PBEsol run on GaAs, P atom occupying a Ga lattice site, charge state +1, 1 unpaired electron (remark: from a small supercell, whose images affect the defect strongly) finished: nearest-neighbor P–As distance (3 As atoms) = 2.44 Å, harmonic phosphorus–arsenic stretch constant for the 3 closest arsenic atoms = 3.5 eV/Å², distance between P and its 4th closest As neighbour = 2.46 Å, bond-stretching force constant k between P and its 4th closest As atom = 4.0 eV/Å²
r2SCAN run on InAs, P atom occupying an In lattice site, net charge +2 e finished: nearest-neighbor P–As distance (4 As atoms) = 2.39 Å